Simulation summary

| Formula | System | Theory | Remark | Shortest adsorbate–surface Cl–Ir distance [Å] |
|---|---|---|---|---|
| GaCl₃ over Ir(111) partly covered by a (2×2) O adlayer of one-quarter monolayer in fcc threefold hollows | non-dissociative adsorption, θ = 0.98 nm⁻² | rev-vdW-DF2 | at best metastable, as a reacted form is lower in r2SCAN+rVV10 | 2.45 |